detailed balance with unit sticking on optB88-vdW//rev-vdW-DF2 run on cyclo[CH2CH2CH2CH2CH2CH2]* on Cu(111) (remark: the same calculation in rev-vdW-DF2 missed its lab check on binding energies) finished: log10 k_des(200 °C) in s⁻¹ = 8.7, log10 k_des(300 °C) in s⁻¹ = 9.8, log10 k_des(400 °C) in s⁻¹ = 10.5
harmonic transition-state theory on rev-vdW-DF2 run on the reaction CHNH* → HCN* + H* on Mo/N-terminated β-Mo2N(001) (remark: this method missed its lab check on barriers) finished: log10 of the forward rate constant in s⁻¹ at 200 °C = 3.1, log10 of the forward rate constant in s⁻¹ at 300 °C = 4.9, log10 of the forward rate constant in s⁻¹ at 400 °C = 6.2, log10 of the reverse rate constant in s⁻¹ at 300 °C, per site at unit coverages = 3.1
rev-vdW-DF2 on r2SCAN+rVV10 geometries run on x = 1.5 composition of a-SiOₓ modeled by Si44O66, reaction Si-O + HF → Si-F + H-O of one molecule with one Si-O bond, single 1.66 Å Si-O bond singled out for a low TS, attacked Si center bearing 3 O and 1 Si, outgoing O attached to 2 Si with its other bond 121° from the one that breaks (remark: not checked against measurements; the glass is a bond-switching model) finished: ΔE(free molecule + empty glass → pre-reaction complex) = -0.44 eV
r2SCAN+rVV10 run on bare Ru(0001) surface, reaction [C5H6O2]H* + AlMe2(OiPr) → [C5H6O2]AlMe(OiPr)* + CH4 (AlMe2(OiPr) = isopropoxodimethylaluminium) at a full inhibitor layer of acetylacetone (enol) (bound by Hacac → C5H7O2* + ½ H2; 2.5 per nm²), 1.57 nm² periodic slab model finished: reacting H···C separation at the transition state = 1.48 Å, reacting Al···O separation at the transition state = 1.87 Å, reacting O···H separation at the transition state = 1.23 Å, reacting Al···C separation at the transition state = 2.09 Å
HSE06//r2SCAN+rVV10 run on HF-adsorbed bixbyite In2O3(111) (6.8 HF/nm², initially bare), removal of one surface atom as H2O(g), in-plane supercell area: 1.78 nm2 (remark: not checked against measurements; a rebuilt layer, which a real surface needn't reach; an upper bound) finished: E_rem, lowest value among the sites found, any ligands sourced from the surface = 0.77 eV
r²SCAN run on InGaZnO4 in a low-density amorphous state at 5.53 g/cm³, Zn atom (bonded to 3 O and 1 H; to 4 O without the defect; 1.77 Å from the defect) at an O vacancy holding two H (charge +2; as one H on metal and a hydroxyl; the missing O was bonded to 2 In, 1 Ga and 1 Zn; nearest metals Ga at 1.7 Å, Zn at 2.0 Å, In at 2.6 Å, In at 2.9 Å and Ga at 3.1 Å) (remark: such values missed their lab check; a learned potential made the glass) finished: ⁶⁷Zn NMR quadrupolar coupling parameter C_Q = -24.6 MHz, asymmetry ηQ of the quadrupole coupling tensor = 0.66
transition-state theory on optB88-vdW//r2SCAN+rVV10 run on amorphous SiO2 film surface with an areal OH density of 4.1/nm², 1,3-diisopropylimidazol-2-ylidene adsorbed, 1.45 nm² periodic slab model (remark: not checked against measurements; one patch of a glass that a learned potential made; the slab has a lower form) finished: Arrhenius E_des for intact molecular desorption at 250 °C = 1.74 eV, decadic logarithm of the molecular desorption rate constant in s⁻¹ at 150 °C = -2.5, decadic logarithm of the molecular desorption rate constant in s⁻¹ at 250 °C = 1.5, decadic logarithm of the molecular desorption rate constant in s⁻¹ at 350 °C = 4.2, decadic logarithm of the molecular desorption rate constant in s⁻¹ at 450 °C = 6.1
RPBE run on Co (space group Fm-3m, No. 225), N bound to a monovacancy, FM, N coordinated by 5 Co finished: minimum N-Co distance = 1.84 Å, off-centre distance of nitrogen from the closest ideal cobalt site (vacated) = 1.76 Å
ωB97M-V//ωB97X-D3(BJ) run on gas-phase dissociation InMe(hfac)⁺ → In(hfac) + CH3⁺, hfac: hexafluoroacetylacetonato (remark: not checked against measurements) finished: fragmentation energy at 0 K = 3.77 eV
transition-state theory on ωB97M-V//r2SCAN+rVV10 run on Si0.5Ge0.5(100)-(2×1), with one Cl on each dimer atom, reaction GeH4 → GeH3* + H*, 1.22 nm² cell, gas at 10 Pa (remark: r2SCAN+rVV10 missed its lab check on sticking probabilities; one random arrangement of the alloy; the product can fall back, so it assumes a further step that takes 1 s; with estimated vibrations) finished: log10 of the net rate per site in s⁻¹ at 150 °C, for this reaction in the absence of competing ones = -21.0, log10 of the net rate per site in s⁻¹ at 250 °C, for this reaction in the absence of competing ones = -16.6, log10 of the net rate per site in s⁻¹ at 350 °C, for this reaction in the absence of competing ones = -14.2, log10 of the net rate per site in s⁻¹ at 450 °C, for this reaction in the absence of competing ones = -13.7
CCSD(T)//ωB97X-D3(BJ) run on the gas-phase ligand exchange NbF5 + AlH(CH3)2 → NbHF4 + Al(CH3)2F (remark: not checked against measurements) finished: ΔH_rxn at 298 K = -38.8 kJ/mol
optB88-vdW//r2SCAN+rVV10 run on a-Si3N4 slab terminated by NH2 (4.3 nm⁻²) and NH (4.3 nm⁻²), GeCl4 adsorbed, 1.16 nm² periodic slab model (remark: not checked against measurements; includes a surface proton's move; one patch of a glass that a learned potential made; the slab has a lower form) finished: molecular adsorption energy (negative if bound) = -1.20 eV
r²SCAN run on oxygen vacancy in amorphous In–Ga–Zn–O (In:Ga:Zn = 3:1:1), 168-atom supercell, sample 4 (remark: a learned potential made the glass; not checked against measurements; the RPA puts such levels lower in energy) finished: (+2/0) charge transition level below the conduction band minimum, between the most stable site of each charge state = -0.53 eV
scalar-relativistic r2SCAN run on an isolated pair of neutral F and Ba atoms, lowest electronic state found finished: gap from the lowest to the next electron configuration found with the atoms 0.8 Å apart = 0.53 eV, gap from the lowest to the next electron configuration found with the atoms 0.9 Å apart = 0.67 eV, gap from the lowest to the next electron configuration found with the atoms 1 Å apart = 0.73 eV, gap from the lowest to the next electron configuration found with the atoms 1.1 Å apart = 0.81 eV, gap from the lowest to the next electron configuration found with the atoms 1.2 Å apart = 0.91 eV
GGA-PBEsol run on δ-TiN, Zn incorporated on the Ti sublattice paired with a vacant Ti site, at the energy minimum of the migration path (remark: a rival form or path lies close; not checked against measurements) finished: Ω_rel = -2.2 Å^3
r2SCAN-D4/SMD//B3LYP-D4 with no outer waters and a literature proton hydration energy run on aqueous-phase conversion of [SeO3(OH)]⁻ to [SeO4]²⁻ with release of H⁺ (remark: the same calculation in ωB97M-V/SMD missed its lab check; the method's mean absolute error on like measurements is 4.0 log units) finished: −log₁₀ Ka (T = 25 °C) = 6.1
r2SCAN-D4//ωB97X-D3(BJ) run on gas-phase DEA reaction SiF(NH2) + e⁻ → Si(NH2)⁻ + F (remark: not checked against measurements; a ground state's spin is unsure) finished: 0 K thermochemical threshold energy = 6.05 eV
HSE06 (partly with r2SCAN force constants) + T-matrix and Boltzmann transport run on α-Ga2O3, Fe incorporated on the Ga sublattice, charge state 0, 5 unpaired spins, defect concentration 1e20 cm⁻³ (remark: the same calculation in r2SCAN missed its lab check; leaves out scattering by the defect's spin or reorientation) finished: avg. phonon-defect scattering rate (ΔIFC only, f = 1.5 THz) = 0.032 ns⁻¹, avg. phonon-defect scattering rate (ΔIFC only, f = 2 THz) = 0.12 ns⁻¹, avg. phonon-defect scattering rate (ΔIFC only, f = 3 THz) = 0.78 ns⁻¹, avg. phonon-defect scattering rate (ΔIFC only, f = 4 THz) = 3.2 ns⁻¹, avg. phonon-defect scattering rate (ΔIFC only, f = 6 THz) = 2.1 ns⁻¹, avg. phonon-defect scattering rate (ΔIFC only, f = 8 THz) = 3.3 ns⁻¹
r2SCAN+rVV10 run on Pca2_1 HfO2:(Y,Gd) with 6.25% Y and 6.25% Gd on the cation sublattice and 3.12% charge-compensating V_O on the O sublattice, zero stress, one Hf28Y2Gd2O62 special quasirandom structure (SQS) finished: average Bader charge of Y = 2.25 e, average Bader charge of Hf = 2.72 e, average Bader charge of Gd = 2.20 e, average Bader charge of O = -1.37 e
r²SCAN run on ZrO2 (polar orthorhombic, No. 29) doped with In and Ta on 12.5% and 12.5% of the cation sites respectively, at zero stress, one Zr24In4Ta4O64 SQS realization, spatially uniform switching, roles of polar and spacer layers exchanged (remark: the same calculation in r2SCAN+rVV10 missed its lab check; another path to the same state is lower; real films switch at far lower fields) finished: intrinsic switching field from the maximum slope of the energy path, forward = 11.8 MV/cm, intrinsic coercive field from max. dE/dP along the path, backward switching = 7.8 MV/cm
HSE06 on r2SCAN geometries run on a-In–Ga–Zn–O with cation ratio In:Ga:Zn = 1:1:2, O atom (bonded to 2 In and 1 Zn; 3.26 Å from the defect) at interstitial H (charge -1; as a hydroxyl; nearest metals In at 2.5 Å, In at 2.6 Å, Zn at 2.6 Å, Zn at 2.8 Å and In at 2.9 Å) (remark: such values missed their lab check; a learned potential made the glass; metals trap two of the electrons, and in HSE06 such forms are almost never as stable as charge +1) finished: oxygen-17 quadrupolar coupling C_Q = 6.73 MHz
PBE0-D3(BJ)//ωB97X-D3(BJ) run on the gas-phase dissociative electron attachment e⁻ + Si(nPr)Cl → Si(nPr)⁻ + Cl (remark: not checked against measurements) finished: 0 K thermochemical threshold energy = 3.52 eV
HSE06 on r2SCAN geometries run on amorphous Ga-Zn oxide (Ga:Zn = 1:1), O atom (bonded to 3 Ga at 1.84 to 2.01 Å), defect-free, quenched sample 2 (remark: such values missed their lab check; a learned potential made the glass) finished: oxygen-17 quadrupolar coupling C_Q = 6.12 MHz
r2SCAN on r2SCAN+rVV10 geometries run on amorphous Si42C10O64 cell representing H-free SiOC with 9 at.% C, reaction Si-C + NH3 → Si-NH2 + H-C of one molecule with one Si-C bond, attack at Si bearing 3 O and 1 C, at one 1.94 Å bond selected for a low-energy TS, leaving C attached to 4 Si with its other bonds at 106°, 110° and 114° to this one (remark: not checked against measurements; the glass is a bond-switching model) finished: ΔE(free molecule + empty glass → pre-reaction complex) = -0.51 eV
HSE06 ΔSCF on r2SCAN+rVV10 geometries run on amorphous Al2O3 with 7.2 OH per nm², C atom (in a molecule with no bond to the surface; bonded to H and 2 C; one of 2 alike) of intact adsorbed thiophene, coverage 0.90 per nm² (remark: not checked against measurements; one small patch, and a learned potential made the glass; the surface is metastable, as it has a lower form; a bond of the surface opens) finished: core-level C 1s binding-energy shift (relative to C bonded to H and 2 C in gaseous thiophene) = -0.84 eV
HISS run on an N vacancy near the interface of Al2O3 on Al0.25Ga0.75N(0001), 4.0 Å into the Al0.25Ga0.75N from interface 1, the Ga face, (0001), of Al0.25Ga0.75N against Al2O3, total charge +2, reaction: H in the N vacancy → the vacancy + H on a nearby anion (remark: one path at one site in one model; not checked against measurements) finished: activation energy of the forward reaction = 2.60 eV
HSE06 on r2SCAN+rVV10 geometries run on rock salt-type ZnO:Cd (25% of cations), zero stress, one Zn36Cd12O48 special quasirandom structure (SQS) (remark: the same calculation in r2SCAN+rVV10 missed its lab check) finished: ΔE relative to wurtzite = 234.0 meV per formula unit
ωB97M-V//ωB97X-D3(BJ) run on gas-phase abstraction Ru(cymene)(chd) + H → Ru(cyclo[C(C(CH3)2)CHCHC(CH3)CHCH])(chd) + H2, chd: 1,3-cyclohexadiene, cymene: p-cymene (remark: this method missed its lab check on transition metals' reaction enthalpies) finished: ΔH_rxn at 298 K = -60.7 kJ/mol, free enthalpy of reaction ΔrG at 100 °C and 1 bar = -73.5 kJ/mol, free enthalpy of reaction ΔrG at 200 °C and 1 bar = -77.0 kJ/mol, free enthalpy of reaction ΔrG at 300 °C and 1 bar = -80.4 kJ/mol, free enthalpy of reaction ΔrG at 400 °C and 1 bar = -83.8 kJ/mol
transition-state theory on HSE06-D3(BJ)//r2SCAN+rVV10 run on amorphous TiO2 film surface with an areal OH density of 4.1/nm², bis(ethylcyclopentadienyl)ruthenium adsorbed on a full inhibitor layer of acetic acid (bound by AcOH + OH* → C2H3O2* + H2O; 4.1 per nm²), less one molecule per cell,, 1.46 nm² periodic slab model (remark: not checked against measurements; one patch of a glass that a learned potential made; with estimated vibrations) finished: Arrhenius E_des for intact molecular desorption at 250 °C = 1.16 eV, decadic logarithm of the molecular desorption rate constant in s⁻¹ at 150 °C = 4.4, decadic logarithm of the molecular desorption rate constant in s⁻¹ at 250 °C = 7.1, decadic logarithm of the molecular desorption rate constant in s⁻¹ at 350 °C = 8.8
r2SCAN+rVV10 run on freestanding (100)-oriented rutile SnO2 (P42/mnm) film 6 cation layers thick, double-sided adsorption, 1 NH3 per side per (2×1) cell of 30 Å² (remark: not checked against measurements) finished: CN_eff (cation layer 1 from the surface, two-face average) = 5.4, CN_eff (cation layer 2 from the surface, two-face average) = 6.0, CN_eff (cation layer 3 from the surface, two-face average) = 6.0
r2SCAN-D4/SMD//B3LYP-D4 run on SiGe cluster model Si(GeH3)(OH)2-H undergoing Si-H oxidation by aqueous HO2⁻, 3 additional explicit water molecules, 1 M etchant, stepwise oxidation (remark: this method missed its lab check; the change with temperature is unreliable) finished: log10 of the per-bond transition state theory rate in s⁻¹ at 80 °C in 1 M etchant = 7.9
ωB97X-D3(BJ) run on gaseous ZnCp2⁻, doublet, rearranged, anion of: bis(cyclopentadienyl)zinc finished: net Hirshfeld charge on the Zn atom = 0.25 e, Hirshfeld spin on Zn = 0.68